First-principles data

According to r2SCAN, Au1 Ni1 Sc2 [Fm3̄m] has a CIE L* of 69, a CIE 1976 a* coordinate of -1, a b* value of 3 and a metric chroma C*ab of 3.